r²SCAN+U predicts that NiAl$_2$O$_5$ (No. 2) has a magnetic moment of 0.00 μB per atom. r2SCAN gives Mg$_3$MnScN$_4$ (No. 26) (remark: the magnetic order is undecided) a magnetic moment of 0.00 μB per atom. r²SCAN+rVV10 predicts that Hg$_2$Te (No. 156) has a magnetic moment of 0.00 μB per atom. r²SCAN+rVV10 gives MnPdSb$_6$ (No. 12) a magnetic moment of 0.00 μB per atom. r²SCAN+rVV10 predicts that ScGeIF$_5$ (No. 8) has a magnetic moment of 0.00 μB per atom. r²SCAN+U gives MnCr$_2$O$_6$ (No. 136) a magnetic moment of 0.78 μB per atom. r2SCAN gives Sc2SbAs (P63/mmc) a magnetic moment of 0.00 μB per atom. r2SCAN predicts that ScZrVFe$_3$ (No. 186) has a magnetic moment of 0.54 μB per atom. r2SCAN gives Co6Ir (C2/m) a magnetic moment of 1.75 μB per atom. r2SCAN gives Sc$_3$MoN$_4$ (No. 5) a magnetic moment of 0.00 μB per atom. r²SCAN+rVV10 gives Cu$_2$Se$_3$ (No. 36) a magnetic moment of 0.00 μB per atom. r²SCAN+rVV10 gives Ti$_2$OSe$_2$ (No. 176) (remark: the magnetic order is undecided) a magnetic moment of 0.00 μB per atom. r2SCAN gives YGaO$_2$ (No. 156) a magnetic moment of 0.00 μB per atom. r²SCAN+U gives Sr$_2$FeTaO$_6$ (No. 14) a magnetic moment of 0.00 μB per atom. r²SCAN+rVV10 predicts that CrMnAsF (No. 59) (remark: the magnetic order is undecided) has a magnetic moment of 0.00 μB per atom. r2SCAN predicts that PtGa$_2$ (No. 85) has a magnetic moment of 0.00 μB per atom. r2SCAN predicts that LiSc$_2$CuGaH (No. 129) has a magnetic moment of 0.00 μB per atom. r2SCAN gives SrTaVO6 (P21/c) a magnetic moment of 0.00 μB per atom. r²SCAN+U predicts that CuMgFeO$_3$ (No. 61) has a magnetic moment of 0.00 μB per atom. r2SCAN gives Ru$_6$Si (No. 63) a magnetic moment of 0.00 μB per atom. r²SCAN+rVV10 gives FeGa$_2$S$_5$ (No. 31) a magnetic moment of 0.00 μB per atom. r2SCAN gives Ni$_3$Mo$_8$N$_{12}$ (No. 148) (remark: the magnetic order is undecided) a magnetic moment of 0.08 μB per atom. r²SCAN+rVV10 gives CuAsF$_5$ (No. 9) a magnetic moment of 0.00 μB per atom. r2SCAN predicts that Ga$_4$O$_3$ (No. 19) has a magnetic moment of 0.00 μB per atom. r2SCAN gives MnNb$_2$MoN$_2$ (No. 99) a magnetic moment of 0.00 μB per atom. r²SCAN+rVV10 predicts that MoAuAsS (No. 156) has a magnetic moment of 0.00 μB per atom. r2SCAN predicts that TiIn2Ge (Pmmn) has a magnetic moment of 0.00 μB per atom. r²SCAN+rVV10 predicts that Si$_2$O$_3$(SO$_3$) (No. 12) has a magnetic moment of 0.00 μB per atom. r²SCAN+rVV10 predicts that MoRuAs$_2$ (No. 4) has a magnetic moment of 0.00 μB per atom. r2SCAN predicts that Ga2GeWN4 (P3m1) has a magnetic moment of 0.00 μB per atom. r²SCAN+rVV10 predicts that Si$_2$Sb$_2$Te (No. 11) has a magnetic moment of 0.00 μB per atom. r²SCANh predicts that Cs$_4$SnGe$_6$Si$_2$ (No. 8) has a magnetic moment of 0.00 μB per atom.